Computed values

Crystal  Case  Theory  Remark  Result
gaseous AsF5  name: arsenic pentafluoride  r2SCAN-D4//ωB97X-D3(BJ)  this method's mean absolute error is over its lab check's limit; the double hybrid and the other functionals disagree  IE_v 14.19 eV
gaseous SiMe3(SMe)  name: (methanethiolato)trimethylsilane  ωB97M-V//ωB97X-D3(BJ)  not checked against measurements  IE_v 8.65 eV; adiabatic IE 8.33 eV
gaseous 4-NCC6H4NH2  name: 4-aminobenzonitrile  ωB97M-V//ωB97X-D3(BJ)  -  IE_v 8.38 eV; adiabatic IE 8.12 eV
gaseous SnH2I  name: dihydridoiodotin  PBE0-D3(BJ)//ωB97X-D3(BJ)  not checked against measurements  IE_v 8.26 eV; adiabatic IE 7.56 eV; EA (adiabatic) 2.61 eV
gaseous HCl  name: hydrogen chloride  r2SCAN-D4//ωB97X-D3(BJ)  this method's mean absolute error is over its lab check's limit  IE_v 12.66 eV
gaseous ReO2  name: rhenium dioxide  B2GP-PLYP-D3(BJ)//ωB97X-D3(BJ)  spin-contaminated  IE_v 9.82 eV
gaseous CrOBr  name: bromooxochromium  CCSD(T)//ωB97X-D3(BJ)  not checked against measurements  IE_v 9.28 eV; EA (vertical) 1.66 eV; EA (adiabatic) 1.90 eV
gaseous GeCl3(NCO)  name: trichloro(isocyanato)germane  r2SCAN-D4//ωB97X-D3(BJ)  not checked against measurements  IE_v 10.90 eV; adiabatic IE 10.74 eV; EA (vertical) 0.67 eV; EA (adiabatic) 2.08 eV; first VDE of the corresponding monoanion 3.66 eV
gaseous MnCp2  name: bis(cyclopentadienyl)manganese  ωB97M-V//ωB97X-D3(BJ)  far from the other functionals; may be wrong, to judge by measurements; a ground state's spin is unsure  IE_v 6.27 eV
gaseous Pt(CO)3(NH3)  name: amminetricarbonylplatinum  B2GP-PLYP-D3(BJ)//ωB97X-D3(BJ)  not checked against measurements  IE_v 8.64 eV; adiabatic IE 7.66 eV; EA (vertical) 0.28 eV; adiabatic electron affinity EA_ad (anion fragments into a weakly bound complex) 1.28 eV; vertical detachment energy of the anion (weakly bound fragments) 1.54 eV
gaseous GaCl  name: gallium monochloride  PBE0-D3(BJ)//ωB97X-D3(BJ)  -  IE_v 9.89 eV
gaseous IrCl(NH2)  name: amidochloroiridium  ωB97M-V//ωB97X-D3(BJ)  not checked against measurements; a ground state's spin is unsure  IE_v 8.91 eV; adiabatic IE 8.81 eV; EA (adiabatic) 2.27 eV
gaseous InFI  name: fluoroiodoindium  r2SCAN-D4//ωB97X-D3(BJ)  not checked against measurements  IE_v 8.88 eV; adiabatic IE 8.14 eV; EA (adiabatic) 3.12 eV
gaseous IrMe  name: methyliridium  CCSD(T)//ωB97X-D3(BJ)  not checked against measurements  IE_v 8.35 eV; adiabatic IE 8.33 eV; EA (vertical) 1.16 eV; EA (adiabatic) 1.21 eV; first VDE of the corresponding monoanion 1.20 eV
gaseous Hf(vinyl)(OMe)3  name: trimethoxo(vinyl)hafnium  ωB97M-V//ωB97X-D3(BJ)  not checked against measurements  IE_v 9.31 eV; adiabatic IE 8.21 eV
gaseous Ru(chd)(CO)  name: carbonyl(1,3-cyclohexadiene)ruthenium  r2SCAN-D4//ωB97X-D3(BJ)  not checked against measurements  IE_v 7.33 eV; adiabatic IE 6.75 eV; EA (vertical) 0.59 eV; EA (adiabatic) 0.88 eV; first VDE of the corresponding monoanion 0.94 eV
gaseous GaMe2(SiH3)  name: dimethyl(silyl)gallium  CCSD(T)//ωB97X-D3(BJ)  not checked against measurements  IE_v 9.17 eV; adiabatic IE 8.26 eV; EA (adiabatic) 0.41 eV; first VDE of the corresponding monoanion 1.11 eV
gaseous Mg(allyl)  name: (allyl)magnesium  PBE0-D3(BJ)//ωB97X-D3(BJ)  not checked against measurements  IE_v 6.91 eV; adiabatic IE 6.74 eV; EA (vertical) 0.82 eV; EA (adiabatic) 0.98 eV; first VDE of the corresponding monoanion 1.57 eV
gaseous N2F4  name: tetrafluorohydrazine  CCSD(T)//ωB97X-D3(BJ)  -  IE_v 12.88 eV; adiabatic IE 11.68 eV
gaseous (CF3)2CHOH  name: hexafluoroisopropanol  PBE0-D3(BJ)//ωB97X-D3(BJ)  -  IE_v 11.91 eV; adiabatic IE 11.13 eV
gaseous RuMe3  name: trimethylruthenium  ωB97M-V//ωB97X-D3(BJ)  not checked against measurements  IE_v 7.55 eV; adiabatic IE 7.41 eV; EA (vertical) 0.75 eV; EA (adiabatic) 0.88 eV; first VDE of the corresponding monoanion 0.85 eV
gaseous ReF  name: rhenium monofluoride  CCSD(T)//ωB97X-D3(BJ)  not checked against measurements; includes a large, rough spin-orbit shift; a ground state's spin is unsure  IE_v 8.25 eV; adiabatic IE 8.24 eV; EA (vertical) 1.03 eV; EA (adiabatic) 1.32 eV
gaseous Ag(OH)  name: hydroxosilver  CCSD(T)//ωB97X-D3(BJ)  not checked against measurements  IE_v 9.25 eV; adiabatic IE 8.99 eV; EA (vertical) 1.08 eV; EA (adiabatic) 1.15 eV; first VDE of the corresponding monoanion 1.23 eV
gaseous Y(OMe)3  name: trimethoxoyttrium  PBE0-D3(BJ)//ωB97X-D3(BJ)  not checked against measurements  IE_v 8.72 eV; adiabatic IE 8.52 eV; EA (vertical) 0.33 eV; EA (adiabatic) 0.51 eV; first VDE of the corresponding monoanion 0.70 eV